Simulation summary

r²SCAN gives CrGa2 (space group C2/c) a volume of 15 A^3/atom.
r²SCAN predicts that V3MoO6 (space group R3) has a density of 5.57 g/cm^3, a signed distance to the hull of all other phases (positive above) of 35 meV per atom and an E_coh per atom of 6.10 eV per atom.
r2SCAN+U predicts that CaZn3Ti4O12 (space group Im-3) has a magnetic moment per atom of 0.0 μB per atom.
r²SCAN predicts that Ti3W13 (space group R-3m) has a rigidity modulus of 107 GPa and an E of 285 GPa.
a fit to the RPA's screening (on r2SCAN's bands) gives Zn3Al2SeS5 (space group Cm) an inverse screening length of 1.24 Å⁻¹.
r²SCAN gives cubic cadmium peroxide (space group Pa-3) a density of 6.39 g/cm^3, a signed distance to the hull of all other phases (positive above) of 177 meV per atom and an E_coh per atom of 2.92 eV per atom.
Meep, on r2SCAN gives Ti3Co20B6 (space group Fm-3m) a wire-grid extinction ratio (ER) at λ = 365 nm of 34.1 dB and a WGP transmittance at 365 nm of 67 %.
vdW-DF3-opt2 gives Ta2Sn (space group I4/mmm) a ΔHf of 0.0 eV per atom.
Boltzmann equation in r2SCAN gives Mg2CdZnS4 (space group I-42m) an off-diagonal share of the lattice thermal conductivity at 300 K from r2SCAN Boltzmann transport of 1.00 %, a r2SCAN Boltzmann-transport lattice thermal conductivity anisotropy (highest/lowest direction) at 300 K of 1.34, a lowest principal lattice thermal conductivity at 300 K from the phonon Boltzmann equation with r2SCAN force constants of 8.12 W/mK, an average frequency-normalised phonon linewidth at 300 K (Boltzmann transport, r2SCAN) of 1.20 % and a lattice thermal conductivity (κxx + κyy + κzz)/3 at 300 K in r2SCAN of 9.98 W/mK.
r2SCAN+rVV10 gives the (100) surface of calcium-ferrite-type CaGa2O4 (space group Pnma) a valence band maximum below the vacuum level of 4.3 eV.
r²SCAN gives the Ti4AlC3(10-12) surface (space group P63/mmc) an E_surf of 2.4 J/m^2.
r²SCAN gives Ag2MgGeO4 (space group Pmn21) a magnetic moment per atom of 0.0 μB per atom.
HSE06 with spin-orbit coupling where it matters, at 300 K gives HgGa4As4S (space group I-4) (carriers: electrons) a m*_DOS,e (HSE06) of 0.06 m₀.
r2SCAN+U gives CaCo2O4 (space group Pmmn) a B0 of 164 GPa.
Boltzmann equation in r2SCAN gives MgZnPtO4 (space group Imma) an off-diagonal share of the lattice thermal conductivity at 300 K from r2SCAN Boltzmann transport of 1.00 %, a maximum-to-minimum directional phonon thermal conductivity ratio at 300 K from the r²SCAN functional of 1.83, a smallest principal value of the lattice thermal conductivity tensor at 300 K calculated with the r²SCAN functional of 26.78 W/mK, an average frequency-normalised phonon broadening at 300 K at the r2SCAN level of 0.8 % and an average κL at 300 K (BTE, r2SCAN) of 34.90 W/mK.
r²SCAN gives MoCr5 (space group Cmmm) a calculated energy gap of 0.0 eV.
HSE predicts that Ca3V2O8 (calcium orthovanadate) (space group C2/m) has a volume of 13 A^3/atom.
HSE predicts that cristobalite-type boron arsenate has a calculated min. direct gap of 7.24 eV and a bandgap calculated with spin–orbit coupling (SOC) of 6.85 eV.
r²SCAN predicts that the Lu3Mg2CrS8(0001) surface (space group R-3m) has an E_surf of 0.9 J/m^2.
r²SCAN gives the (11-20) facet of Cr2Te3 (chromium(III) telluride) (space group P-31c) a workfunction of 5.3 eV.
HSE06+D3 gives Tl4ThSe4 (space group C2/m) a ΔHf of -0.9 eV per atom.
r²SCAN gives yavapaiite-type BaHf(PO4)2 a volume of 15 A^3/atom.
r²SCAN gives CaBi2 (space group Cmcm) a density of 8.13 g/cm^3, a signed distance to the hull of all other phases (positive above) of 7 meV per atom, an E_coh per atom of 2.84 eV per atom and a density of states at the Fermi level of 0.29 per eV per atom.
r²SCAN predicts that MnRu (space group Pm-3m) has a volume of 13 A^3/atom.
r²SCAN predicts that Ti5AlSb2 (space group I4/mcm) has a ΔHf of -0.6 eV per atom.
HSE06 with spin-orbit coupling where it matters, at 300 K gives CdSb2F8 (space group C2/m) a m*_DOS,e (HSE06) of 3.00 m₀.
r²SCAN predicts that PtSbTe (space group P213) has a ratio of the two largest principal plasma energies (smaller/larger) of 1, a solar absorptance αs (flat surface) of 47 %, a visible light transmittance of a film 10 nm thick of 19 %, a Q_LSP (−ε′/ε″) at 633 nm of 0.00, a reflectivity R(λ = 633 nm) of 48 % and a ΔR between polarizations at 633 nm of 0 points.
r2SCAN+U with independent particles and r2SCAN+U's gap, at long wavelengths predicts that Sc3VO6 (space group Ia-3) (gap: own, wavelength: 589, thickness: 50) has a static refractive index in the independent-particle approximation of 2.13 and a Δn(ω→0) in the IPA of 0.000.
r²SCAN predicts that MgIn10O16 (space group R3m) has a magnetic moment per atom of 0.0 μB per atom.
r²SCAN gives the (110) surface of LiGaO2 (space group Pna21) an E_surf of 1.4 J/m^2.
Meep, on r2SCAN+U with the gap of HSE06 predicts that Mn2CrSbO6 (space group R3) has a wire-grid extinction ratio (ER) at λ = 248 nm of 7.8 dB and a WGP transmittance at 248 nm of 74 %.
r2SCAN+rVV10 gives Y3GaO6 (space group Cmc21) a B0 of 154 GPa.